First-principles data

- Na$_2$CaCoCl$_6$ (space group No. 146): r2SCAN+U magnetization 0.15 T